{"compound": "a-SiO₂ with a surface OH coverage of 4.1 per nm²", "system": "reaction O-H* + HfCp(NMe2)3 → O-Hf(C5H5)(NMe2)2* + HNMe2 (HfCp(NMe2)3 = (cyclopentadienyl)tris(dimethylamido)hafnium) at a full inhibitor layer of benzotriazole (bound by benzotriazole + OH* → C6H4N3* + H2O; 2.1 per nm²), slab cell with a surface area of 1.45 nm²", "method": "rev-vdW-DF2//r²SCAN+rVV10", "remark": "not checked against measurements; from a constrained structure, not a true saddle; one patch of a glass that a learned potential made; the slab has a lower form; the top may be a constrained point on the way into the layer", "transition-state energy referenced to the reactants at infinite separation [eV]": -0.48, "transition-state destabilization by the inhibitor (positive if raised), inhibited minus uninhibited surface at their respective best sites [eV]": 0.98}
{"compound": "bare ruthenium(0001)", "system": "reaction Hf(NEtMe)4 → C12H31HfN4* + H* (by C-H scission; Hf(NEtMe)4 = tetrakis(ethylmethylamido)hafnium) at a full inhibitor layer of butanethiol (bound by BuSH → C4H9S* + ½ H2; 5.7 per nm²), less one molecule per cell,, slab cell with a surface area of 1.57 nm²", "method": "optB88-vdW//r²SCAN+rVV10", "remark": "not checked against measurements", "transition-state energy referenced to the reactants at infinite separation [eV]": 1.11, "ΔE‡ (from the adsorbed state) [eV]": 2.12, "transition-state destabilization by the inhibitor (positive if raised), inhibited minus uninhibited surface at their respective best sites [eV]": 3.73, "reaction energy before product desorption, relative to the separated reactants [eV]": 0.63}